{"formula": "Ca7Cu16CrS16", "sg": "C2/m", "case": "(111) surface", "xc": "r²SCAN", "surface energy per unit area [J/m2]": 0.4}
{"formula": "rhombohedral Y₄TeS₂", "sg": "R3̄m", "case": "(0001)-oriented surface", "xc": "r²SCAN", "surface energy per unit area [J/m2]": 1.0}
{"formula": "hexagonal Zr₅CuBi₃", "sg": "P6₃/mcm", "case": "(213̄0)-oriented surface", "xc": "r²SCAN", "surface energy per unit area [J/m2]": 1.2}
{"formula": "cubic In₈BiAs₇", "sg": "F4̄3m", "case": "(1 1 0)-oriented surface", "xc": "r2SCAN+rVV10", "surface energy per unit area [J/m2]": 0.6}
{"formula": "monoclinic MoMn₃B₄", "sg": "Pm", "case": "(0 1 2)-oriented surface", "xc": "r²SCAN", "surface energy per unit area [J/m2]": 2.5}
{"formula": "NbCoSn", "sg": "F-43m", "case": "(111) surface, no spin", "xc": "r²SCAN", "remark": "may be polar", "surface energy per unit area [J/m2]": 2.2}
{"formula": "orthorhombic RbCdBr₃ (rubidium cadmium tribromide)", "sg": "Pnma", "case": "(0 1 0)-oriented surface", "xc": "r2SCAN+rVV10", "surface energy per unit area [J/m2]": 0.3}
{"formula": "C40 CrSi2", "sg": "P6222", "case": "(11-20) surface, no spin", "xc": "LDA", "surface energy per unit area [J/m2]": 2.5}
{"formula": "monoclinic NdIO₅", "sg": "C2/c", "case": "(1 1 0)-oriented surface", "xc": "r²SCAN", "remark": "may be polar", "surface energy per unit area [J/m2]": 0.9}
{"formula": "trigonal Ni₁₅BeSi₂₄", "sg": "P3m1", "case": "(101̄2)-oriented surface, no spin", "xc": "r²SCAN", "surface energy per unit area [J/m2]": 1.8}
{"formula": "tetragonal Sc₅SbTe₄", "sg": "I4/m", "case": "(3 1 0)-oriented surface", "xc": "r²SCAN", "surface energy per unit area [J/m2]": 0.5}
{"formula": "tetragonal BeCdSn₂As₄", "sg": "I4̄", "case": "(1 0 1)-oriented surface", "xc": "r2SCAN+rVV10", "remark": "may be polar", "surface energy per unit area [J/m2]": 0.9}
{"formula": "CsBa3Ga5Se10Cl2", "sg": "P1", "case": "(11-1) surface", "xc": "r2SCAN+rVV10", "surface energy per unit area [J/m2]": 0.5}
{"formula": "Mg2Mn2Nb2O9", "sg": "P-3c1", "case": "(0001) surface", "xc": "r²SCAN", "surface energy per unit area [J/m2]": 0.9}
{"formula": "tetragonal Cu₂MgSiSe₄", "sg": "I4̄", "case": "(1 2 1)-oriented surface", "xc": "r2SCAN+rVV10", "remark": "may be polar", "surface energy per unit area [J/m2]": 0.7}
{"formula": "Cd2SnO4", "sg": "R-3", "case": "(10-11) surface", "xc": "r²SCAN", "surface energy per unit area [J/m2]": 0.8}
{"formula": "Tl8HfTi7W8O40F8", "sg": "Cm", "case": "(010) surface", "xc": "r²SCAN", "surface energy per unit area [J/m2]": 0.6}
{"formula": "CdZn7Se8", "sg": "F-43m", "case": "(110) surface", "xc": "r²SCAN", "surface energy per unit area [J/m2]": 0.4}
{"formula": "tetragonal AgCuCdSiTe₄", "sg": "I4̄", "case": "(1 0 3)-oriented surface", "xc": "r2SCAN+rVV10", "remark": "may be polar", "surface energy per unit area [J/m2]": 0.5}
{"formula": "Heusler Co₂FeGe", "sg": "Fm3̄m", "case": "(3 3 1)-oriented surface", "xc": "r²SCAN", "surface energy per unit area [J/m2]": 2.2}
{"formula": "NiPdGe", "sg": "Pnma", "case": "(112) surface, no spin", "xc": "r²SCAN", "surface energy per unit area [J/m2]": 1.4}
{"formula": "orthorhombic Hf₃SiO", "sg": "Cmcm", "case": "(1 3 0)-oriented surface", "xc": "r2SCAN+rVV10", "surface energy per unit area [J/m2]": 1.9}
{"formula": "monoclinic NiO(OH) (nickel(III) oxide hydroxide)", "sg": "Cm", "case": "(0 0 1)-oriented surface", "xc": "r2SCAN+U", "surface energy per unit area [J/m2]": 0.5}
{"formula": "tetragonal Zr₃As", "sg": "P4₂/n", "case": "(1 3 0)-oriented surface", "xc": "r²SCAN", "surface energy per unit area [J/m2]": 1.8}
{"formula": "GeSi3O8", "sg": "P3221", "case": "(10-10) surface", "xc": "r²SCAN", "surface energy per unit area [J/m2]": 1.2}
{"formula": "tetragonal Fe₄Pd₅", "sg": "I4/mmm", "case": "(2 1 1)-oriented surface", "xc": "r²SCAN", "surface energy per unit area [J/m2]": 1.8}
{"formula": "orthorhombic Mn₃FeGe₂", "sg": "Amm2", "case": "(2 1 1)-oriented surface", "xc": "r²SCAN", "surface energy per unit area [J/m2]": 1.2}
{"formula": "pyrochlore erbium dititanate", "case": "(1 1 1)-oriented surface", "xc": "r²SCAN", "remark": "may be polar", "surface energy per unit area [J/m2]": 1.6}
{"formula": "tetragonal Sc₂NiAg", "sg": "P4/mmm", "case": "(0 0 1)-oriented surface, no spin", "xc": "r²SCAN", "surface energy per unit area [J/m2]": 1.2}
{"formula": "K2NiF4-type calcium orthosilicate", "case": "(1 1 0)-oriented surface", "xc": "r²SCAN", "surface energy per unit area [J/m2]": 1.2}
{"formula": "cubic Laves phase SrPd₂", "case": "(2 1 1)-oriented surface", "xc": "r²SCAN", "surface energy per unit area [J/m2]": 1.1}
{"formula": "orthorhombic Ni₉GaB₈", "sg": "Cmcm", "case": "(1 1 1)-oriented surface, no spin", "xc": "r²SCAN", "surface energy per unit area [J/m2]": 2.1}